[r²SCAN+U+rVV10] Br3 Mn1 Rb1 (space group P6_3cm): average frequency weighted by the Rb partial VDOS = 52 1/cm, average frequency weighted by the Mn partial VDOS = 145 1/cm, average frequency weighted by the Br partial VDOS = 96 1/cm
[r²SCAN + SOC] Cu2SnS3 (space group Cmc21) (remark: The undoped crystal's own electrons and holes change the coefficient by 10 μV/K or more up to 10¹⁹ per cm³ at 300 K, up to 10²⁰ at 600 K and up to 10²⁰ at 900 K, and the second set's often at heavier doping and lower temperature too. Those values, of which some even have their sign reversed, hang on the gap, and on giving electrons and holes the same relaxation time. r2SCAN usually makes a gap too narrow. HSE06 gives these bands a gap of 0.70 eV): intrinsic conductivity per unit relaxation time (σ/τ) at T = 300 K = 0.51 ×10¹⁸ per Ω m s, intrinsic conductivity per unit relaxation time (σ/τ) at T = 600 K = 1.7 ×10¹⁸ per Ω m s, intrinsic conductivity per unit relaxation time (σ/τ) at T = 900 K = 3.2 ×10¹⁸ per Ω m s
[HSE06 + SOC] Pb1 Sn1 Te2 (space group P4/mmm), electrons in the conduction band: peak τ-scaled power factor σS²/τ at 300 K = 6.5 ×10¹⁰ W/(m K² s), peak τ-scaled power factor σS²/τ at 600 K = 29 ×10¹⁰ W/(m K² s), peak τ-scaled power factor σS²/τ at 900 K = 68 ×10¹⁰ W/(m K² s)
[HSE06] Ag3CuS2 (space group I41/a): electronic part of the relative permittivity (εel) = 7.65, refraction index = 2.77, Δn = 0.030, normal-incidence reflectivity from ε∞ = 0.220, optical polarizability = 19.0 Å³ per formula unit
[r²SCAN] AgAlO2 (space group P63/mmc), at 300 K: median mean free path of heat-carrying phonons = 44 nm, κ-weighted median phonon speed = 5.1 km s⁻¹, median τph (heat carriers) = 12 ps
[r²SCAN] In1 O3 Sc1 (space group P6_3/mmc): conduction-band Fröhlich electron–phonon coupling constant = 1.33, conduction-band polaron binding energy = 95 meV, polaron effective mass m*p (electron) = 0.41 mₑ, ⟨ħω_LO⟩ = 71 meV
[r²SCAN + SOC] CsPrS2 (space group R-3m), holes: Seebeck coefficient at 900 K and a carrier concentration of 1e+18 cm⁻³ = 797 μV K⁻¹, Seebeck coefficient at 900 K and a carrier concentration of 1e+19 cm⁻³ = 599 μV K⁻¹, Seebeck coefficient at 900 K and a carrier concentration of 1e+20 cm⁻³ = 403 μV K⁻¹, Seebeck coefficient at 900 K and a carrier concentration of 1e+21 cm⁻³ = 224 μV K⁻¹
[r²SCAN] Be1 Cu2 S4 Si1 (space group I-42m), at 300 K: κ_lat = 10 W/(m K), isotopically pure κph = 10 W/(m K), lattice thermal conductivity including grain-boundary scattering (100 nm grains) = 4.8 W/(m K), lattice thermal diffusivity = 4.8 mm²/s, CV/V = 2.10 MJ/(m³ K), heat-capacity-weighted anharmonic linewidth (% of frequency) = 2.1
[PBEsol + SOC] Ag1 Li2 Sn2 (space group I4_1/amd): unscreened plasma energy ħω_pl = 4.3 eV, Fermi velocity vF (rms) = 0.78 ×10⁶ m/s, total DOS at the Fermi level (both spins) = 0.25 per eV per atom, electron–phonon coupling constant λ = 0.31, transport e-ph coupling strength (λtr) = 0.29, phonon energy at which the cumulative transport electron-phonon coupling reaches half its total = 15 meV
[r²SCAN] fergusonite LaNbO4, at 600 K: κL,a = 1.8 W/(m K), κ_lat (b axis) = 1.5 W/(m K), phonon thermal conductivity parallel to c = 2.0 W/(m K)
[HSE06 + SOC] Au2 Ca1 Se4 Sn1 (space group I222): intrinsic thermopower at 900 K with a scattering rate proportional to the density of states = -314 μV K⁻¹
[r²SCAN] Ca3MoN4 (space group Pmn21) (remark: signs depend on the cell's orientation): electro-optic tensor element r33 = 1.64 pm/V, electro-optic tensor element r13 = -1.33 pm/V, electro-optic tensor element r23 = -0.95 pm/V, electro-optic tensor element r51 = -0.78 pm/V, electro-optic tensor element r42 = -0.20 pm/V
[r²SCAN + SOC] Mg1 Se4 Sn1 Zn1 (space group I-4): Seebeck coefficient along a at zero doping and T = 900 K = -577 μV K⁻¹, Seebeck tensor component Scc at 900 K without doping = -499 μV K⁻¹
[r²SCAN+rVV10] Co1 Rb2 S2 (space group Ibam): F_vib(50 K) = 26 meV per atom, F_vib(100 K) = 20 meV per atom, F_vib(200 K) = -4 meV per atom, F_vib(298 K) = -39 meV per atom, F_vib(600 K) = -191 meV per atom, F_vib(1000 K) = -452 meV per atom
[r²SCAN + SOC] w-BAs, hole carriers: Seebeck coefficient at 300 K and a carrier concentration of 1e+18 cm⁻³ = 356 μV K⁻¹, Seebeck coefficient at 300 K and a carrier concentration of 1e+19 cm⁻³ = 178 μV K⁻¹, Seebeck coefficient at 300 K and a carrier concentration of 1e+20 cm⁻³ = 76 μV K⁻¹
[r²SCAN + SOC] Cd2 Mg1 O3 (space group P-3m1), electrons in the conduction band: Seebeck coefficient at 300 K and a carrier concentration of 1e+18 cm⁻³ = -295 μV K⁻¹, Seebeck coefficient at 300 K and a carrier concentration of 1e+19 cm⁻³ = -122 μV K⁻¹, Seebeck coefficient at 300 K and a carrier concentration of 1e+20 cm⁻³ = -32 μV K⁻¹